Within RPBE//rev-vdW-DF2, the decomposition of HCHO* to CH<sub>2</sub>* + O* over Mo(110) in the presence of coadsorbed cyclopentadienyl (Cp) at 2.3 nm⁻² (supercell area of 1.75 nm²) (remark: any barrier to entering the layer is left out) is found to have a transition-state level on the energy profile, with the gas-phase reactant as zero of -0.83 eV.